We ran DFT-PBEsol on V_Ge⁰ in Ti₃Ni₃Ge₂Si (P-62m, no. 189) (27-atom simulation cell, with respect to the elemental phases) and found that its defect formation enthalpy ΔHf is 3.53 eV.
We ran DFT-PBEsol on a neutral S interstitial in Pb8SSe7 (Pmmm) (32-atom cell, from the pure elements) and found that its defect formation enthalpy ΔHf is 1.37 eV.
We ran hybrid DFT (HSE06) on Ta_Ru⁰ in Ta₂Ru (Cmcm, no. 63) (supercell size: 36 atoms, chemical potential limit: Ru-rich) (remark: doubtful: it includes the strain energy of another functional's geometry) and found that its defect formation enthalpy ΔHf is 0.81 eV.
When V_Ag⁰ in Mg₂Y₃Ag (P4/mmm, no. 123) (24-atom simulation cell, with respect to the elemental phases) is calculated with DFT (r2SCAN), the defect formation enthalpy ΔHf is 1.61 eV.
When V_Mg⁰ (site 2 of 2) in Mg₂Cd₃HgTe₆ (P3m1, no. 156) (36-atom simulation cell, with respect to the elemental phases) is calculated with DFT-PBEsol, the defect formation enthalpy ΔHf is 3.57 eV.
We ran DFT (LDA) on a neutral Co vacancy (next to 5 Ge and 8 Ni) in Co2Ni6SiGe3 (Pm) (24-atom cell, from the pure elements) (remark: doubtful: it includes the strain energy of another functional's geometry) and found that its defect formation enthalpy ΔHf is 0.60 eV.
We ran hybrid DFT (HSE06) on a neutral N vacancy (site 6 of 8) in ScInAl6N8 (P3m1) (64-atom cell, from the pure elements) (remark: doubtful: it includes the strain energy of another functional's geometry) and found that its defect formation enthalpy ΔHf is 5.65 eV.
We ran DFT (r2SCAN) on V_In⁰ (site 2 of 2) in ScInAlN₃ (P2/m, no. 10) (48-atom simulation cell, with respect to the elemental phases) and found that its defect formation enthalpy ΔHf is 4.79 eV.
We ran hybrid DFT (HSE06) on a neutral Cl vacancy (site 2 of 3) in TlZnCl3 (Cc) (30-atom cell, from the pure elements) and found that its defect formation enthalpy ΔHf is 3.43 eV.
When V_Ge⁰ (site 2 of 4) in Y₃Fe₂Ge₇ (P2/m, no. 10) (24-atom simulation cell, with respect to the elemental phases) is calculated with hybrid DFT (HSE06) (remark: doubtful: it includes the strain energy of another functional's geometry), the defect formation enthalpy ΔHf is -0.56 eV.
We ran mBEEF on V_As⁰ (site 1 of 4) in In₄Al₃As₄Sb₃ (R3m, no. 160) (42-atom simulation cell, with respect to the elemental phases) (remark: doubtful: it includes the strain energy of another functional's geometry) and found that its defect formation enthalpy ΔHf is 2.46 eV.
When a neutral Se interstitial in Sc4CSe3 (Cmmm) (32-atom cell, from the pure elements) is calculated with rev-vdW-DF2 (remark: doubtful: it includes the strain energy of another functional's geometry), the defect formation enthalpy ΔHf is 1.96 eV.